{"compound": "WMoN2", "space_group": "#26", "system": "(010) plane strained biaxially by -1.6%", "method": "DFT-PBEsol", "DOS within ~0.2 eV of E_F [states/eV per atom]": 0.412, "mean in-plane stress (negative in compression) [GPa]": -12.23}
{"compound": "W4CrN5", "space_group": "#87", "system": "under an applied pressure of 3 GPa", "method": "DFT-r2SCAN", "DOS within ~0.2 eV of E_F [states/eV per atom]": 0.250, "DOS spin polarization near E_F [%]": 20.50, "highest spin moment of any atom [μB]": 2.924}
{"compound": "Cd3BiPAs2", "space_group": "#187", "method": "WC", "remark": "doubtful", "DOS within ~0.2 eV of E_F [states/eV per atom]": 0.170}
{"compound": "La2Sb", "space_group": "#139", "system": "(001) plane strained biaxially by +1%", "method": "BLYP", "DOS within ~0.2 eV of E_F [states/eV per atom]": 1.444}
{"compound": "B2 ZrRu", "space_group": "#221", "system": "under an applied pressure of 5 GPa", "method": "LDA+SOC", "DOS within ~0.2 eV of E_F [states/eV per atom]": 0.305, "⟨v_F⟩ [10⁵ m/s]": 6.515}
{"compound": "InCuNiSn", "space_group": "Pmm2", "system": "on the lattice of AgCuNiSn", "method": "DFT-PBE", "DOS within ~0.2 eV of E_F [states/eV per atom]": 0.294}
{"compound": "ZrTiVSi3", "space_group": "#38", "method": "AM05", "DOS within ~0.2 eV of E_F [states/eV per atom]": 0.478}
{"compound": "TaPt3", "space_group": "#221", "method": "DFT-r2SCAN", "DOS within ~0.2 eV of E_F [states/eV per atom]": 1.218, "⟨v_F⟩ [10⁵ m/s]": 2.632, "G_Hill [GPa]": 73.59, "VRH-averaged elastic modulus E [GPa]": 203.1, "elastic stiffness constant C11 [GPa]": 386.7, "elastic stiffness constant C12 [GPa]": 229.7}
{"compound": "CdSnSTe", "space_group": "#123", "system": "with the lattice vectors of PbSnSTe", "method": "DFT-r2SCAN", "DOS within ~0.2 eV of E_F [states/eV per atom]": 0.174, "⟨v_F⟩ [10⁵ m/s]": 7.022}
{"compound": "TaNbCN", "space_group": "Pmm2", "system": "+1% uniaxial strain along [010]", "method": "DFT-PBEsol", "DOS within ~0.2 eV of E_F [states/eV per atom]": 0.538}
{"compound": "InAlP2", "space_group": "R-3m", "method": "DFT-PBE", "DOS within ~0.2 eV of E_F [states/eV per atom]": 0.465, "⟨v_F⟩ [10⁵ m/s]": 5.786}
{"compound": "L12 Ni3Fe", "space_group": "Pm-3m", "system": "+0.5% uniaxial strain along [001]", "method": "DFT (LDA)", "remark": "doubtful", "DOS within ~0.2 eV of E_F [states/eV per atom]": 0.827}